Calculated properties

Compound, Space group, Case, Functional, Remark, Result
ZrFeBr₆, C2/m, "S incorporated on the Br sublattice (S_{Br}) (site 2 of 2), substituted fraction x = 1/24", DD-r2SCANH, -, calculated gap between filled and empty levels 1.614 eV; net spin moment of the cell 1 μB
TiLiRb₂Cl₆, P3̄m1, "neutral native Ti interstitial (Tiᵢ), 30-atom host supercell", HSE06, -, calculated gap between filled and empty levels 0.178 eV; net spin moment of the cell 5 μB; largest spin moment on one atom 1.493 μB
rhombohedral FeBiO₃, R3c, "P incorporated on the Fe sublattice (P_{Fe}), substituted fraction x = 1/6", HISS, -, calculated gap between filled and empty levels 3.262 eV; net spin moment of the cell 3 μB; largest spin moment on one atom 4.144 μB
In₈As₇Sb, P4̄m2, "Ti incorporated on the In sublattice (Ti_{In}) (next to 3 As and 1 Sb), substituted fraction x = 1/16", HSE06, -, calculated gap between filled and empty levels 0.568 eV; net spin moment of the cell 1 μB; largest spin moment on one atom 0.912 μB
SnPbSSe, P2₁/m, "P incorporated on the Se sublattice (P_{Se}), substituted fraction x = 1/8", r²SCAN, -, calculated gap between filled and empty levels 0.000 eV
SnGe6Si, Pm, "P substituting for Si, 16.7% P", vdW-DF2, -, calculated gap between filled and empty levels 0.000 eV
Al₃In₃P₂Sb₄, P1, -, GGA-PBEsol, -, calculated gap between filled and empty levels 0.000 eV
Sn₄HfSe₁₀, C2/m, "Sb incorporated on the Se sublattice (Sb_{Se}) (site 4 of 5), substituted fraction x = 1/20", r2SCAN+rVV10, -, calculated gap between filled and empty levels 0.000 eV
Ta₂NiO₆, P4₂/mnm, "Fe incorporated on the Ni sublattice (Fe_{Ni}), substituted fraction x = 1/4", HISS, -, calculated gap between filled and empty levels 2.941 eV; net spin moment of the cell 10 μB; largest spin moment on one atom 3.592 μB
Co₃VSe₄, P4̄3m, -, revTPSS, -, calculated gap between filled and empty levels 0.000 eV
Ru₃Te₈, R3̄, "neutral antisite Ru on the Te sublattice (Ru_{Te}) (3-fold site), 33-atom host supercell", vdW-DF3-opt2, -, calculated gap between filled and empty levels 0.000 eV
SnMn₂CaO₆, R3, -, TPSSh, -, calculated gap between filled and empty levels 0.979 eV; largest spin moment on one atom 4.364 μB
CoSc₇Cl₁₂, R3̄, "Zr incorporated on the Sc sublattice (Zr_{Sc}) (next to 5 Cl and 1 Co), substituted fraction x = 1/14", r²SCAN, -, calculated gap between filled and empty levels 0.215 eV
ZnAg₂SiO₄, Pc, "Pb incorporated on the Si sublattice (Pb_{Si}), substituted fraction x = 1/4", HSE06, -, calculated gap between filled and empty levels 1.515 eV
Fr2AsOF5, I4mm, "neutral F vacancy (site 1 of 2), 36-atom cell", r2SCANh, -, calculated gap between filled and empty levels 2.409 eV; net spin moment of the cell 1 μB; largest spin moment on one atom 0.152 μB
W2S2SeTe, P3m1, -, M05-2X, -, calculated gap between filled and empty levels 2.857 eV
SrCaAuN, P21/m, "Pb substituting for Ca, 1 in 8", r²SCAN, "doubtful: the moment doesn't fit the electron count, so bands are partly filled on this k-mesh", calculated gap between filled and empty levels 0.000 eV
Al₆BP₇, R3m, "neutral vacancy on the P sublattice (V_{P}) (site 4 of 7), 56-atom host supercell", r²SCAN, -, calculated gap between filled and empty levels 0.000 eV
CaY2O4, Cmcm, "V substituting for Y, 1 in 8", WC, -, calculated gap between filled and empty levels 0.244 eV
AlFeLa₂O₆, R3̄, "neutral vacancy on the O sublattice (V_{O}), 40-atom host supercell", DD-r2SCANH, "not the ground state; doubtful: the k-mesh, or the interpolation on it, may be too coarse", calculated gap between filled and empty levels 0.445 eV
inverse perovskite Ba3PbO, Pm-3m, "Sb substituting for Pb, 1 in 7", HSE06, -, calculated gap between filled and empty levels 0.000 eV
Ga₃PAsSb, P3m1, "neutral antisite P on the Ga sublattice (P_{Ga}) (next to 3 As and 1 P), 36-atom host supercell", HSE12, -, calculated gap between filled and empty levels 0.000 eV; net spin moment of the cell 0.000 μB; largest spin moment on one atom 0.000 μB
Zn₈K₄SrRb₁₁Ge₈, Cm, -, rev-vdW-DF2, -, calculated gap between filled and empty levels 0.000 eV
CuPN2, I-42d, "Te substituting for Cu, 1 in 8", GGA-PBEsol, -, calculated gap between filled and empty levels 0.000 eV